DFT results

cubic CoAl(110)/rhombohedral CaGa2As2(11-20) was studied in r2SCAN+rVV10 (remark: this method failed a lab check: work of separation), where its work of separation equals 2.01 J/m².
Fm-3m Cu(100) on F-43m InP(100), fit 2 was studied in r2SCAN+rVV10, where its shortest distance across equals 2.26 Å and its interface dipole equals -1.38 eV.
cubic HoTe(100)/rhombohedral GeTe(11-20) was studied in r2SCAN+rVV10 (remark: this method failed a lab check: work of separation), where its work of separation equals 0.623 J/m².
Within r2SCAN+rVV10, orthorhombic Ag2SeO4(011)/rhombohedral BaTiO3(11-20) is found to have a work of separation of 1.33 J/m², a shortest distance across of 2.31 Å and an interface dipole of -0.304 eV.
Within r2SCAN+rVV10, tetragonal LaSF(001)/rhombohedral KYS2(0001) is found to have a work of separation of 0.246 J/m², a shortest distance across of 3.21 Å and an interface dipole of 2.14 eV.
orthorhombic Ag3Sn(100)/hexagonal Cd(0001) was studied in r2SCAN+rVV10, where its work of separation equals 1.30 J/m², its shortest distance across equals 2.99 Å and its contact potential equals 0.799 eV.
the 2D heterostructure MoS2/PtS2 was studied in r2SCAN+rVV10, where its binding energy equals 16.1 meV/Å², its spacing equals 3.39 Å and its interface dipole equals -0.0125 eV.
cubic Ag(110)/tetragonal AlInP2(100) [zincblende (110)] was studied in r2SCAN+rVV10, where its shortest distance across equals 2.49 Å and its interface dipole equals -0.611 eV.